First-principles data

## AlTa(PO<sub>4</sub>)<sub>2</sub>(SO<sub>4</sub>) (#9)
HSE results
calculated smallest valence-to-conduction band separation at the same k-point: 5.16 eV
calculated SOC-corrected band gap: 5.11 eV
calculated spin-orbit-corrected direct band-gap energy: 5.11 eV

## C10H16BrN2S4Sb (P-1)
HSE results
calculated smallest valence-to-conduction band separation at the same k-point: 3.58 eV
calculated SOC-corrected band gap: 3.49 eV
calculated spin-orbit-corrected direct band-gap energy: 3.53 eV

## CaMnF<sub>6</sub> (#225)
HSE results
calculated smallest valence-to-conduction band separation at the same k-point: 5.50 eV

## Cs<sub>2</sub>OsO<sub>2</sub>Cl<sub>4</sub> (#139)
r2SCAN+rVV10 results
calculated smallest valence-to-conduction band separation at the same k-point: 1.83 eV
calculated SOC-corrected band gap: 1.77 eV

## K<sub>3</sub>SbSe<sub>4</sub> (#161)
HSE results
calculated smallest valence-to-conduction band separation at the same k-point: 2.39 eV
calculated SOC-corrected band gap: 2.33 eV
calculated spin-orbit-corrected direct band-gap energy: 2.33 eV

## C<sub>17</sub>H<sub>13</sub>FN<sub>2</sub>OS (#2)
HSE results
calculated smallest valence-to-conduction band separation at the same k-point: 2.62 eV
calculated SOC-corrected band gap: 2.52 eV

## C<sub>13</sub>H<sub>13</sub>NO<sub>3</sub> (#4)
HSE results
calculated smallest valence-to-conduction band separation at the same k-point: 4.19 eV
calculated SOC-corrected band gap: 4.18 eV

## Cs<sub>2</sub>RbRhCl<sub>6</sub> (#225)
HSE results
calculated smallest valence-to-conduction band separation at the same k-point: 3.54 eV
calculated SOC-corrected band gap: 3.46 eV

## TlFeScCl<sub>6</sub> (#5)
HSE results
calculated smallest valence-to-conduction band separation at the same k-point: 3.70 eV
calculated SOC-corrected band gap: 3.67 eV

## Ba<sub>2</sub>HfTiS<sub>6</sub> (#166)
HSE results
calculated smallest valence-to-conduction band separation at the same k-point: 0.71 eV
calculated SOC-corrected band gap: 0.71 eV
calculated spin-orbit-corrected direct band-gap energy: 0.71 eV

## Al<sub>3</sub>Cm<sub>3</sub>Si<sub>3</sub>O<sub>12</sub>N<sub>2</sub> (#5)
r²SCAN results
calculated smallest valence-to-conduction band separation at the same k-point: 4.07 eV

## RbTlNpF6 (P-31c)
r²SCAN results
calculated smallest valence-to-conduction band separation at the same k-point: 1.99 eV
calculated SOC-corrected band gap: 1.89 eV